Calculations on the gas-phase reaction Co(Me-amd)2 → Co(Me-amd)(CH3) + CH3NCNCH3 (Me-amd: N,N'-dimethylacetamidinate) with transition-state theory on r²SCAN-D4//PBE0-D3(BJ) with Lindemann falloff (remark: the same calculation in ωB97M-V missed its lab check on main-group rates; the saddle lies below the separated products; a ground state's spin is unsure; a bond opens before this saddle, over an unknown barrier) yield a log10 of an upper bound on the rate constant in s⁻¹ (300 °C, in 100 Pa of N2) of -5.1.